Calculated properties

RPBE on r²SCAN geometries predicts that slip by [100] on (011) in MoSi2 [I4/mmm] (between atomic planes 0.98 Å apart, under 2% compressive biaxial strain in the plane) (remark: not checked against measurements) has an unstable stacking-fault energy, relaxed only along the normal of 1992 mJ/m². HSE06 on r²SCAN geometries gives the γ-line for a rigid shift of 1/6[11-2] on the (111) plane of SiC [F-43m] (glide set, hole-doped to 2×10²⁰ h⁺/cm³) (remark: not checked against measurements) an unstable stacking-fault energy, relaxed only along the normal of 2978 mJ/m² and a generalised stacking fault energy at complete slip, with relaxation restricted to the normal direction of 3.2 mJ/m². LDA on r²SCAN geometries gives the γ-line for a rigid shift of 1/2[1-10] on the (111) plane of InSb [F-43m] (shuffle-set slip, εzz = −3% (z along the slip-plane normal), with the work term for the corresponding constant stress) (remark: not checked against measurements) an unstable stacking-fault energy, relaxed only along the normal of 624 mJ/m². r2SCAN gives the γ-line for a rigid shift of 1/2[1-10] on the (111) plane of Si [Fd-3m] (glide set) (remark: not checked against measurements) an unstable stacking fault energy γ_usf with in-plane relaxation also allowed of 1910 mJ/m² and a fractional slip displacement at the energy maximum, with lateral as well as normal relaxation of 0.75. HSE06 on r²SCAN geometries gives slip by 1/3[-1-123] on (11-22) in ZnS [P63mc] (between atomic planes 1.22 Å apart) (remark: not checked against measurements) an unstable stacking fault energy γ_usf with in-plane relaxation also allowed of 1137 mJ/m². RPBE on r²SCAN geometries gives the γ-line for a rigid shift of 1/6[11-2] on the (111) plane of Al [Fm-3m] (normal strain of +3% across the plane (positive = tensile), σ⊥ held at the resulting value and its work included) (remark: not checked against measurements) an unstable stacking-fault energy, relaxed only along the normal of 116 mJ/m² and a generalised stacking fault energy at complete slip, with relaxation restricted to the normal direction of 94.5 mJ/m². LDA on r²SCAN geometries predicts that the γ-line for a rigid shift of 1/2[11-1] on the (112) plane of RuAl [Pm-3m] (remark: not checked against measurements) has an unstable stacking-fault energy, relaxed only along the normal of 1303 mJ/m² and a generalised stacking fault energy at complete slip, with relaxation restricted to the normal direction of 1058 mJ/m². LDA on r²SCAN geometries predicts that the γ-line for a rigid shift of 1/3[-12-10] on the (10-10) plane of Ru [P6_3/mmc] (normal strain of −3% across the plane (negative = compressive), σ⊥ held at the resulting value and its work included) (remark: not checked against measurements) has an unstable stacking fault energy γ_usf with in-plane relaxation also allowed of 1605 mJ/m². r2SCAN gives the γ-line for a rigid shift of 1/2[1-10] on the (111) plane of BAs [F-43m] (on the shuffle plane, slip plane stretched equibiaxially by 2%) (remark: not checked against measurements) an unstable stacking fault energy γ_usf with in-plane relaxation also allowed of 2946 mJ/m² and a fractional slip displacement at the energy maximum, with lateral as well as normal relaxation of 0.5. RPBE on r²SCAN geometries predicts that the γ-line for a rigid shift of 1/2[1-10] on the (111) plane of Ni3Si [Pm-3m] (interplanar spacing 2.00 Å at the slip plane) (remark: not checked against measurements) has an unstable stacking-fault energy, relaxed only along the normal of 899 mJ/m² and a generalised stacking fault energy at complete slip, with relaxation restricted to the normal direction of 613 mJ/m². LDA on r²SCAN geometries predicts that the γ-line for a rigid shift of 1/3[2-1-10] on the (01-10) plane of TiSi2 [P6_222] (interplanar spacing 0.66 Å at the slip plane) (remark: not checked against measurements) has an unstable stacking-fault energy, relaxed only along the normal of 2332 mJ/m². LDA on r²SCAN geometries gives the γ-line for a rigid shift of 1/2[1-11] on the (110) plane of Nb [Im-3m] (remark: not checked against measurements) an unstable stacking-fault energy, relaxed only along the normal of 720 mJ/m².